DFT results

ωB97M-V//ωB97X-D3(BJ) predicts that gaseous PO2Br (name: bromodioxophosphorus) has an energy change of the cation on relaxation from the neutral geometry of -0.18 eV and an energy of the relaxed anion relative to the anion at the neutral geometry of -1.41 eV.